Compound & Space group & System & Method & Result \\
\hline
triclinic Cu$_2$Ga$_2$Al$_4$TeS$_9$ & P1 & - & HSE & calculated least direct gap 2.72 eV; calculated band gap with spin-orbit coupling 2.71 eV \\
orthorhombic PtSi$_2$ & Pnnm & - & r²SCAN & magnetic moment 0.00 μB/atom \\
L10 Ni$_2$FeGa & - & - & r²SCAN & density 8.66 g/cm³; energy above competing phases 24 meV/atom; cohesive energy 4.43 eV/atom; states at Fermi level 1.06 per eV per atom \\
trigonal Ni$_3$CoTe$_8$ & P-3m1 & - & r2SCAN+rVV10 & bulk modulus 54 GPa \\
La4GeN2 & Cmcm & (111) surface & r²SCAN & work function 2.48 eV \\
trigonal BiZnReO$_7$ & P-3 & - & HSE & calculated least direct gap 2.54 eV; calculated band gap with spin-orbit coupling 2.55 eV \\
Zr8Sn15TcO47F & P1 & (10-1) surface & r²SCAN & surface energy 1.23 J/m2 \\
hexagonal Ta$_3$S$_4$ & P6$_3$/m & - & r²SCAN & magnetic moment 0.00 μB/atom \\
triclinic Al$_{31}$VTe$_{18}$S$_{30}$ & P1 & - & r²SCAN & density 3.26 g/cm³; energy above competing phases 21 meV/atom; cohesive energy 4.05 eV/atom \\
tetragonal YMg$_3$(AsO$_4$)(SO$_4$)$_3$ & P-4m2 & - & r²SCAN & volume 11.0 Å³/atom \\
orthorhombic Cs$_2$Sr$_3$Ti$_4$O$_{11}$(OH)$_2$ & Fmm2 & - & r2SCAN+rVV10 & magnetic moment 0.00 μB/atom \\
Al4HfCSe6 & F-43m & - & r²SCAN & bulk modulus 76 GPa \\
monoclinic PbLu$_{15}$Ti$_{16}$O$_{56}$ & Cm & - & r²SCAN & magnetic moment 0.00 μB/atom \\
monoclinic TiSeS & P2$_1$/m & - & r2SCAN+rVV10 & shear modulus 26 GPa; Young's modulus 62 GPa \\
tetragonal NaTa$_7$W$_{10}$Sb$_2$ & P4/mmm & - & r²SCAN & formation energy -0.12 eV/atom \\
monoclinic Zn$_4$PS$_2$Br & Pc & - & HSE & calculated least direct gap 3.06 eV; calculated band gap with spin-orbit coupling 3.04 eV \\